Computed values

- Al2VO4 (Imma), neutral O vacancy: r2SCAN vacancy-induced change in total magnetic moment 0.00 Bohr magnetons
- Nb5WOs2 (P3121): r2SCAN volume 16.8 Å3/atom
- TcSi7Se8S7F (P1): r2SCAN+rVV10 volume 24.8 Å3/atom
- Cu17Mg7O24 (Pmm2): r2SCAN+U ΔEf -1.44 eV atom⁻¹